Computed values

Formula; Space group; System; experiment; Functional; Result
ZrS₂ (zirconium disulfide); P2₁/c; -; ZrS2 (P-3m1): density 3.78 g/cm³; DFT (r2SCAN); "lattice parameter a 6.163 angstrom; b-axis length 6.409 angstrom; unit cell dimension c 6.384 angstrom; ρ 4.151 g/cc; mean NN distance 2.547 angstrom; conventional unit-cell parameter β 99.73 deg"
PdNiGeSi(1 0 0); Pmn2₁; 3.5 Å thick layer; -; PET-OMat-S (machine-learned potential); surface energy 1.07 J/m^2